## HfO2 (Pca2_1), zirconium–titanium defect pair (Zr_{Hf}–Ti_{Hf}), charge +1, spin 1/2, about C1 symmetry, nucleus: Hf with 7 O at 2.02 to 2.22 Å, 3.16 Å from the atom with the most spin
DD-PBE0 on HSE06 geometries results
remark: hardly checked against measurements for such a metal; a lower, rearranged state exists; the electron may be partly the host's own; the isotropic part lacks core polarization
isotropic hyperfine coupling constant of ¹⁷⁷Hf: -4.24 MHz
dipolar ¹⁷⁷Hf hyperfine coupling constant T (A∥ = a_iso + 2T): 0.19 MHz